Simulation summary

| Formula | Space group | Method | Lattice constant a [Å] | Lattice constant b [Å] | Lattice constant c [Å] | Cell angle β [degrees] |
|---|---|---|---|---|---|---|
| Ga2O4Sr | #14 | revPBE | 8.582 | 9.199 | 10.910 | 94.12 |